Simulation summary

CuNiF6 (R-3) was studied in r2SCAN+U (remark: with a line 92% as strong at 583 cm⁻¹), where its strongest IR peak wavenumber equals 533 cm^-1.